compound  case  method  remark  activation barrier for the back reaction starting from separately adsorbed products [eV]
the reaction Si2H6* → 2 SiH3* on Si-terminated PtSi(011) (axes b < a < c) precovered with 15.8 Si per nm²  1.58 nm² cell  RPBE//rev-vdW-DF2  the surface itself rearranges; the layer rearranges into a lower form than its reference; the search may have missed a lower arrangement of the layer  2.46
SiHI2* → SiI2* + H* on F-precovered, Si-terminated Mo3Si(110) (14.8 F/nm²)  periodic surface cell of 1.35 square nanometres  optB88-vdW//rev-vdW-DF2  the same calculation in rev-vdW-DF2 missed its lab check on clean surfaces' barriers; the surface itself rearranges; the layer rearranges into a lower form than its reference; the layer has a lower arrangement that the search missed; the layer rearranges into a higher form than its reference, and a lower one may exist; may include a further rebuilding of the surface  0.89